DFT results

At the MACE-MPA-0 (machine-learned potential) level, Mg substituting for Lu (site 2 of 2) in Lu2ZnO4 in C2/m (1 in 8) shows a substitution energy E_sub of 4.39 eV.
At the PET-OMat-S (machine-learned potential) level, the (10-10) surface plane of CsC8 in P6/mmm, no. 191 (17.2-Å-thick slab) shows a surface energy per unit area of 2.31 J m⁻².